alpha-Al2O3 [R-3c], Sc on Al's site, charge -1, spin 1/2, about C1 symmetry, nucleus: O with 4 Al at 1.85 to 1.97 Å, 3.32 Å from the atom with the most spin, mean of 2 alike
functional: DD-PBE0 on HSE06 geometries
a$_{iso}$(¹⁷O): -13.8 MHz
uniaxial hyperfine constant b of the oxygen-17 nucleus (A∥ = a + 2b): -1.17 MHz
¹⁷O quadrupole coupling constant: 2.33 MHz
integrated spin magnetization in the atom's Voronoi volume: 0.020 electrons

o-HfO$_2$ [Pca2$_1$], defect pair of nitrogen on the oxygen site and interstitial hydrogen, charge +1, spin 1/2, on the O site with 3 Hf at a mean 2.10 Å, about C1 symmetry, nucleus: O with 3 Hf at 2.05 to 2.14 Å, 2.88 Å from the atom with the most spin
functional: HSE
remark: this charge is never the stable one; the electron may be partly the host's own
a$_{iso}$(¹⁷O): -3.54 MHz
uniaxial hyperfine constant b of the oxygen-17 nucleus (A∥ = a + 2b): -4.17 MHz
¹⁷O quadrupole coupling constant: 1.38 MHz
nuclear quadrupole coupling asymmetry η: 0.79
integrated spin magnetization in the atom's Voronoi volume: 0.024 electrons
s-projected spin magnetization within the atom's PAW sphere: 0.001 electrons

monoclinic ZrO2 [P21/c], Nb on Zr's site next to Y on Zr's site, charge -1, spin 1/2, about C1 symmetry, nucleus: O with 1 Nb at 2.01 Å, 1 Zr at 2.02 Å and 1 Y at 2.19 Å, 2.01 Å from the atom with the most spin
functional: r2SCAN on HSE06 geometries
remark: in a test radical the isotropic part was over 25% off the all-electron value
a$_{iso}$(¹⁷O): 1.14 MHz
uniaxial hyperfine constant b of the oxygen-17 nucleus (A∥ = a + 2b): -1.80 MHz

ordered Hf$_{0.5}$Zr$_{0.5}$O$_2$ [Pc], defect pair of lanthanum on the hafnium site and yttrium on the hafnium site, polar orthorhombic phase, Hf and Zr in alternate (001) planes, charge -1, spin 1/2, about C1 symmetry, nucleus: O with 1 O at 2.13 Å, 1 Hf at 2.19 Å, 2 Zr at 2.19 to 2.28 Å and 1 Y at 2.38 Å, 2.13 Å from the atom with the most spin
functional: r2SCAN on HSE06 geometries
remark: this charge is never the stable one; in a test radical the isotropic part was over 25% off the all-electron value
a$_{iso}$(¹⁷O): -81.9 MHz
uniaxial hyperfine constant b of the oxygen-17 nucleus (A∥ = a + 2b): -59.8 MHz